First-principles data

Q: What does r2SCAN+rVV10 give for BaGa2As2 [P2/m]?
A: The mean Bader basin volume (Ba) is 27.5 Å³, the mean Bader basin volume (Ga) is 19.1 Å³ and the mean Bader basin volume (As) is 31.2 Å³.

Task: estimate the DFT-r2SCAN result for BaAu2Ga5 [C2/m].
Answer: mean Bader basin volume (Ba) 25.8 Å³, mean Bader basin volume (Au) 25.5 Å³ and mean Bader basin volume (Ga) 18.0 Å³

Task: estimate the DFT-r2SCAN result for Co7Ga [Fm-3m].
Answer: mean Bader basin volume (Co) 11.2 Å³ and mean Bader basin volume (Ga) 11.3 Å³

Task: estimate the DFT-r2SCAN result for Sr3Ir2Zn3 [Cmcm].
Answer: mean Bader basin volume (Sr) 20.8 Å³, mean Bader basin volume (Ir) 31.5 Å³ and mean Bader basin volume (Zn) 22.7 Å³

Q: What does r2SCAN+U give for RbTl2PuCl6 [P21/c]?
A: The mean Bader basin volume (Rb) is 28.7 Å³, the mean Bader basin volume (Tl) is 33.8 Å³, the mean Bader basin volume (Pu) is 20.5 Å³ and the mean Bader basin volume (Cl) is 35.3 Å³.

Task: estimate the DFT-r2SCAN result for GdCuOS [P4/nmm].
Answer: mean Bader basin volume (Gd) 15.1 Å³, mean Bader basin volume (Cu) 12.4 Å³, mean Bader basin volume (O) 12.0 Å³ and mean Bader basin volume (S) 22.3 Å³

Q: What does r2SCAN+U give for Li4CuP6O18 [P1]?
A: The mean Bader basin volume (Li) is 3.4 Å³, the mean Bader basin volume (Cu) is 12.1 Å³, the mean Bader basin volume (P) is 2.9 Å³ and the mean Bader basin volume (O) is 17.6 Å³.

Q: What does DFT-r2SCAN give for Pt9SnSb2 [P2/m]?
A: The mean Bader basin volume (Pt) is 17.3 Å³, the mean Bader basin volume (Sn) is 13.4 Å³ and the mean Bader basin volume (Sb) is 15.7 Å³.

Task: estimate the DFT-r2SCAN result for Na3PO3Se [R3c].
Answer: mean Bader basin volume (Na) 9.0 Å³, mean Bader basin volume (P) 5.1 Å³, mean Bader basin volume (O) 18.0 Å³ and mean Bader basin volume (Se) 38.7 Å³

Q: What does r2SCAN+rVV10 give for Ba3Mg2Sb4 [C2/m]?
A: The mean Bader basin volume (Ba) is 29.8 Å³, the mean Bader basin volume (Mg) is 8.2 Å³ and the mean Bader basin volume (Sb) is 52.6 Å³.

Q: What does r2SCAN+rVV10 give for Ag2HgSnTe2S2 [Fmm2]?
A: The mean Bader basin volume (Ag) is 23.5 Å³, the mean Bader basin volume (Hg) is 27.6 Å³, the mean Bader basin volume (Sn) is 22.4 Å³, the mean Bader basin volume (Te) is 38.3 Å³ and the mean Bader basin volume (S) is 27.4 Å³.

Task: estimate the DFT-r2SCAN result for RuIr6Ga [P4/mmm].
Answer: mean Bader basin volume (Ru) 12.2 Å³, mean Bader basin volume (Ir) 15.1 Å³ and mean Bader basin volume (Ga) 9.8 Å³

Task: estimate the DFT-r2SCAN result for Pb2OsO6 [P21/c].
Answer: mean Bader basin volume (Pb) 19.9 Å³, mean Bader basin volume (Os) 9.2 Å³ and mean Bader basin volume (O) 14.7 Å³

Q: What does DFT-r2SCAN give for Rb3Ag2CaF9 [P-3m1]?
A: The mean Bader basin volume (Rb) is 25.4 Å³, the mean Bader basin volume (Ag) is 14.3 Å³, the mean Bader basin volume (Ca) is 11.1 Å³ and the mean Bader basin volume (F) is 15.4 Å³.

Q: What does DFT-r2SCAN give for RhGa [P213]?
A: The mean Bader basin volume (Rh) is 16.5 Å³ and the mean Bader basin volume (Ga) is 11.6 Å³.

Task: estimate the r2SCAN+rVV10 result for AgPb5Cl12 [C2/m].
Answer: mean Bader basin volume (Ag) 17.8 Å³, mean Bader basin volume (Pb) 24.8 Å³ and mean Bader basin volume (Cl) 31.6 Å³

Q: What does DFT-r2SCAN give for Y2Cu3Au [Fmmm]?
A: The mean Bader basin volume (Y) is 15.6 Å³, the mean Bader basin volume (Cu) is 18.8 Å³ and the mean Bader basin volume (Au) is 27.2 Å³.

Task: estimate the DFT-r2SCAN result for Y3Rh2 [P-3m1].
Answer: mean Bader basin volume (Y) 17.4 Å³ and mean Bader basin volume (Rh) 33.0 Å³

Task: estimate the DFT-r2SCAN result for LiBF4 (lithium tetrafluoroborate) [P3121].
Answer: mean Bader basin volume (Li) 3.1 Å³, mean Bader basin volume (B) 1.0 Å³ and mean Bader basin volume (F) 16.8 Å³

Q: What does DFT-r2SCAN give for TbRh4B4 [P42/nmc]?
A: The mean Bader basin volume (Tb) is 14.6 Å³, the mean Bader basin volume (Rh) is 14.7 Å³ and the mean Bader basin volume (B) is 7.8 Å³.

Q: What does r2SCAN+rVV10 give for MgInGaSe4 [I-4]?
A: The mean Bader basin volume (Mg) is 6.9 Å³, the mean Bader basin volume (In) is 20.8 Å³, the mean Bader basin volume (Ga) is 14.6 Å³ and the mean Bader basin volume (Se) is 35.6 Å³.

Task: estimate the DFT-r2SCAN result for HfTiCuAu [P4mm].
Answer: mean Bader basin volume (Hf) 18.0 Å³, mean Bader basin volume (Ti) 11.9 Å³, mean Bader basin volume (Cu) 15.0 Å³ and mean Bader basin volume (Au) 21.9 Å³

Q: What does r2SCAN+rVV10 give for C16H12MnN2O4 [P-1]?
A: The mean Bader basin volume (N) is 14.1 Å³, the mean Bader basin volume (H) is 5.7 Å³, the mean Bader basin volume (Mn) is 10.2 Å³, the mean Bader basin volume (C) is 9.9 Å³ and the mean Bader basin volume (O) is 14.8 Å³.

Task: estimate the r2SCAN+U result for NaGdCoWO6 [P21].
Answer: mean Bader basin volume (Na) 8.1 Å³, mean Bader basin volume (Gd) 13.7 Å³, mean Bader basin volume (Co) 9.1 Å³, mean Bader basin volume (W) 8.6 Å³ and mean Bader basin volume (O) 12.9 Å³